First-principles data

amorphous InGaZnO4 cooled from the melt at 270 K/ps, Zn atom (bonded to 4 O; 2.91 Å from the defect) at interstitial H (charge +1; as a hydroxyl; nearest metals Ga at 2.4 Å, In at 2.6 Å, In at 2.8 Å, Zn at 2.9 Å and Ga at 3.1 Å); HSE06 on r2SCAN geometries (remark: such values missed their lab check; a learned potential made the glass); quadrupole coupling C_Q of ⁶⁷Zn: 24.9 MHz